Formula	Symmetry	System	Method	Average binding energy of inserted H [eV]
Ca2Pt2Tl	#71	element: H	DFT (r2SCAN)	0.43
RaPd2	Fd-3m	element: H	DFT (r2SCAN)	0.38
HfMn2	#194	element: H	DFT (r2SCAN)	0.21
Gd2MgGe2	#127	element: H	DFT (r2SCAN)	0.50
RhAcN	#123	element: H	DFT (r2SCAN)	0.32
La2Ni3Rh	#166	element: H	DFT-PBE	0.18
MgNi4In	#216	element: H	DFT (r2SCAN)	0.12